Calculated properties

| Crystal | Space group | Case | Method | Remark | Combined contribution of all iridium atoms to the net spin magnetisation [electrons] | Combined contribution of all oxygen atoms to the net spin magnetisation [electrons] | Combined contribution of all zirconium atoms to the net spin magnetisation [electrons] |
|---|---|---|---|---|---|---|---|
| monoclinic zirconium(IV) oxide | No. 14 | iridium atom occupying a zirconium lattice site, charge state -2, total spin 1/2, approximate point group C1 | PBEsol on HSE06 geometries | this charge is never the stable one | 0.75 | 0.24 | 0.01 |